DFT results

1. the reaction CH3CH2OH* → CH3CHOH* + H* on Rh(111) precovered with 1.9 (EtCp) per nm², 1.57 nm² cell: r²SCAN+rVV10//rev-vdW-DF2 (remark: the same calculation in rev-vdW-DF2 missed its lab check on clean surfaces' barriers; any barrier to entering the layer is left out; the slab's lower magnetic state isn't used) transition-state energy relative to the gas-phase reactant 0.02 eV
2. reaction IrCp(CO)2* → IrCp(CO)* + CO* on Ir(111) precovered with 1.9 (Cp) per nm², 1.61 nm² surface supercell: RPBE//rev-vdW-DF2 (remark: the layer has a lower arrangement that the search missed; the top lies below the separated reactants or products) transition-state energy relative to the gas-phase reactant -0.75 eV, ΔE<sub>a</sub>,app (covered − clean), with gas-phase reference states 0.68 eV
3. reaction Ru(CH2CHCHCH2)(PhEt)* → Ru(CH2CHCHCH2)* + PhEt* on Ru(10-15) precovered with 1.2 PhEt per nm², 1.69 nm² cell, PhEt: ethylbenzene: optB88-vdW//rev-vdW-DF2 (remark: the same calculation in rev-vdW-DF2 missed its lab check on clean surfaces' barriers; the barrier may be too high, as the path starts above the reactants' lowest state; the saddle has no imaginary mode on a rigid slab) transition-state energy relative to the gas-phase reactant -4.16 eV